- amorphous InGaZnO4 (a-InGaZnO4), H atom (of a hydroxyl; nearest O at 0.971 and 1.97 Å; its O has Zn at 2.07 Å (which has 5 O), In at 2.30 Å (5 O)) at interstitial H (charge -1; as a hydroxyl; nearest metals Zn at 2.4 Å, Ga at 2.4 Å, Zn at 2.5 Å, In at 2.7 Å and In at 2.8 Å): r²SCAN (remark: such values missed their lab check, which had only other elements; a learned potential made the glass; metals trap two of the electrons, and in HSE06 such forms are almost never as stable as charge +1) ²H quadrupole coupling constant C_Q 0.275 MHz, EFG asymmetry parameter η 0.04